the reaction N2O* → NO* + N* on Ru(0001) precovered with 1.3 dmbd per nm², 1.59 nm² cell, dmbd: 2,3-dimethylbutadiene; optB88-vdW//rev-vdW-DF2 (remark: the same calculation in rev-vdW-DF2 missed its lab check on clean surfaces' barriers; the clean surface's value is doubtful; the clean surface's cell may differ in width; the top lies below the separated reactants or products); E_TS(covered) − E_TS(clean), both relative to the gas phase: -0.19 eV